{"formula": "tin zinc nitride (Sn2ZnN)", "sg": "C2/m, no. 12", "xc": "DFT-PBEsol", "mean distance between the tin site and the 3 closest atoms [Å]": 2.423}
{"formula": "SrH2SnO2BrCl", "sg": "Cm", "xc": "DFT-r2SCAN", "mean distance between the tin site and the 3 closest atoms [Å]": 2.250}
{"formula": "barium strontium tin arsenide (BaSrSn4As4)", "sg": "P2/m, no. 10", "xc": "r2SCAN+rVV10", "mean distance between the tin site and the 3 closest atoms [Å]": 2.800}